{"compound": "InLaCN₂O₂", "space_group": "P3m1", "method": "DFT (r2SCAN)", "static εr": 17}
{"compound": "Pb₂Zn₂SeS₃", "space_group": "Pm", "method": "DFT (PBEsol)", "static εr": 20}